Computed values

According to transition-state theory on r²SCAN+rVV10, a single Hf adatom at a triangular-microfacet step edge (B step) on the (111) face of Ir (remark: this method missed its lab check on barriers; the program warned about an electronic state) has a per-path rate constant for interlayer hopping down the step at 25 °C of 0.00017 s⁻¹, a per-path rate constant for interlayer hopping down the step at 100 °C of 0.29 s⁻¹, a per-path rate constant for interlayer hopping down the step at 250 °C of 1400 s⁻¹ and a per-path rate constant for interlayer hopping down the step at 400 °C of 150000 s⁻¹.